Simulation summary

Q: What does HSE06 give for Cl adatom, S side, on free-standing monolayer Janus 2H-MoSSe (remark: such sites, shapes and spins missed their lab check)?
A: The height of the Cl atom above the outermost atomic plane (q = 0) is 2.40 Å, the atomic charge of Cl by Bader partitioning, total charge 0 is -0.31 e, the net magnetic moment from spin at q = -1 is 0.0 μ_B, the d(Cl–S) to the nearest neighbour at q = -1 is 3.02 Å, the height of the Cl atom above the outermost atomic plane (q = -1) is 2.41 Å and the atomic charge of Cl by Bader partitioning, total charge -1 is -0.69 e.